Within PBE, bronze-phase TiO2 is found to have an energy of formation of -3.0 eV per atom. Experimentally, TiO2 (phase not stated) has a formation enthalpy of -939.7 kJ/mol (298.15 K). Within PBE, rhombohedral In4Pd10Mn5Sb [R-3m, No. 166] is found to have an energy of formation of -0.4 eV per atom.